Simulation summary

1. RbCdIrBr6 (P312, No. 149): MACE-MPA-0+D3(BJ) (machine-learned potential) Voigt–Reuss–Hill shear modulus 6.36 GPa, Young's modulus (Voigt–Reuss–Hill average) 16.65 GPa, C11 34.77 GPa, C12 17.62 GPa, C13 9.92 GPa, C33 11.91 GPa
2. Al5P4As (I-4m2, No. 119), pressurized to 4 GPa: HSE06 calculated E_gap 2.12 eV